According to DFT-r2SCAN, MnPd2 in C2/m has a V/N of 14.9 A^3/atom.
At the DFT-PBEsol level, Au6MnTi in P4/mmm shows a V/N of 16.7 A^3/atom.
According to DFT-r2SCAN, Ni3CoMgO8 in R-3m (biaxially strained by -1.5% in the (11-20) plane) has a V/N of 9.8 A^3/atom.
According to DFT-PBEsol, Sc3Ca2Se6 in C2/m (in the Ca2Sc3S6 lattice) has a DOS within ~0.4 eV of EF of 0.246 states/eV per atom, a polycrystalline shear modulus in the Voigt-Reuss-Hill approximation of 49.04 GPa, an E_Hill of 124.8 GPa, a Poisson's ratio from the Hill-averaged bulk and shear moduli of 0.272, a longitudinal sound velocity vl (polycrystalline) of 5.582 km/s and a vt (polycrystal) of 3.123 km/s.